DFT results

Oxygen at an interstitial site in tetragonal MoSi₂ (space group I4/mmm) (most stable site, O next to 2 Si and 2 Mo, O taken from O2 gas) was studied in RPBE on rescaled r2SCAN geometries (remark: not checked against measurements), where its E_sol (no ZPE) equals 1.44 eV and its solution energy including r2SCAN zero-point energy equals 1.49 eV.
Within RPBE on r2SCAN geometries, W on Ni's site in Ni3Si (space group Pm-3m) (rich limits set by the pure elements or spontaneous vacancies, ignoring other compounds) (remark: not checked against measurements) is found to have a W impurity formation energy in the Ni-rich limit, referenced to bulk W of 1.67 eV and a W impurity formation energy in the Si-rich limit, referenced to bulk W of 1.10 eV.
an extra Ni atom in amorphous SiOCN with 11% H (charge +2, Fermi level at mid-gap, mean over cells' lowest sites) was studied in PBEsol on r2SCAN geometries (remark: not checked against measurements; the glass is a bond-switching model), where its solution energy relative to bulk Ni equals 4.90 eV and its solution energy relative to an isolated Ni atom equals -0.56 eV.
Lithium at the titanium position in orthorhombic TiSi₂ (space group Cmcm) was studied in RPBE on r2SCAN geometries (remark: not checked against measurements), where its solution energy of Li relative to bulk Li and bulk Ti equals 2.02 eV.
Within r2SCAN, bismuth at the iridium position in orthorhombic IrSi (space group Pnma) (rich limits set by the pure elements or spontaneous vacancies, ignoring other compounds) (remark: not checked against measurements) is found to have a Bi impurity formation energy in the Ir-rich limit, referenced to bulk Bi of 4.33 eV and a Bi impurity formation energy in the Si-rich limit, referenced to bulk Bi of 2.87 eV.
Within r2SCAN+rVV10 on r2SCAN geometries, an interstitial Sb atom in organosilicate glass (SiCOH) with one methyl per three Si atoms (charge +2, Fermi level at mid-gap, mean over cells' lowest sites) (remark: not checked against measurements; the glass is a bond-switching model) is found to have a solution energy relative to bulk Sb of 5.18 eV and a solution energy relative to an isolated Sb atom of 2.39 eV.
Within optB86b-vdW on r2SCAN geometries, chromium at the silicon position in hexagonal TaSi₂ (space group P6₂22) (remark: not checked against measurements) is found to have a solution energy of Cr relative to bulk Cr and bulk Si of 1.73 eV.
Calcium at the niobium position in hexagonal NbN (space group P6̄m2) (rich limits set by the pure elements or spontaneous vacancies, ignoring other compounds) was studied in r2SCAN (remark: not checked against measurements; a structure wasn't relaxed in its final electronic state), where its Ca impurity formation energy in the Nb-rich limit, referenced to bulk Ca equals 2.57 eV and its Ca impurity formation energy in the N-rich limit, referenced to bulk Ca equals -0.09 eV.
Within HSE06 on r2SCAN geometries, an extra K atom in amorphous Al3O3N (charge +1, Fermi level at mid-gap, mean over cells' lowest sites) (remark: not checked against measurements; a learned potential made the glass; the glass settled further in some cells) is found to have a solution energy relative to an isolated K atom of -0.95 eV.
Germanium at the nickel position in orthorhombic Ni₂Si (space group Pnma) (the lowest of the inequivalent sites, rich limits set by the pure elements or spontaneous vacancies, ignoring other compounds) was studied in RPBE on r2SCAN geometries (remark: not checked against measurements), where its Ge impurity formation energy in the Ni-rich limit, referenced to bulk Ge equals 2.47 eV and its Ge impurity formation energy in the Si-rich limit, referenced to bulk Ge equals 1.70 eV.
Within r2SCAN, an interstitial Sn atom in Si-rich hydrogenated amorphous silicon nitride (a-SiN:H) containing 13 at.% H (charge +2, Fermi level at mid-gap, mean over cells' lowest sites) (remark: not checked against measurements; the glass is a bond-switching model) is found to have a solution energy relative to bulk Sn of 3.16 eV and a solution energy relative to an isolated Sn atom of 0.03 eV.
The V_C–Cl complex in hexagonal Ta₂AlC (space group P6₃/mmc) (Cl next to 6 Ta and 6 C, including the vacancy's formation, Cl taken from Cl2 gas, removed C referred to the pure element) was studied in RPBE on rescaled r2SCAN geometries (remark: not checked against measurements; a site further from the vacancy may bind it more), where its E_sol (no ZPE) equals 5.75 eV and its solution energy including r2SCAN zero-point energy equals 5.79 eV.